Simulation summary

* Sn₃Si₇ (R3m): DFT (PBEsol) ΔH_f 0.1 eV/atom
* AlWS₃O (P-1): DFT (PBEsol) ΔH_f -0.9 eV/atom
* LaMoNAs (P4/nmm): r2SCAN+SOC (remark: doubtful: it includes the strain energy of another functional's geometry) ΔH_f -0.8 eV/atom
* CdSO₄ (cadmium sulfate) (Cmcm): DFT (PBEsol) ΔH_f -1.4 eV/atom [experimental value: CdSO4 (Pmn21): formation enthalpy = -925.9 kJ/mol (298 K)]